First-principles data

At the r2SCAN molecular dynamics level, the recoil ejection of SiF3 from the surface of amorphous SiO₂ bearing OH, reconstructed and then loaded with 5.5 HF per square nanometre (individual trajectory after a 23.74 eV surface-normal kick toward the vacuum on SiF₃ as a whole, linked to the slab by 2 Si–O bonds, its Si located 1.77 Å below the uppermost atom, 1.45 nm² cell at 0 K) (remark: a learned potential made the glass) shows a change in SiF₃ height from 0 to 7.34 fs of 0.53 Å, a change in SiF₃ height from 0 to 14.55 fs of 1.01 Å, a change in SiF₃ height from 0 to 22.77 fs of 1.51 Å, a change in SiF₃ height from 0 to 32.82 fs of 2.05 Å, a change in SiF₃ height from 0 to 42.44 fs of 2.50 Å and a change in SiF₃ height from 0 to 55.77 fs of 3.04 Å.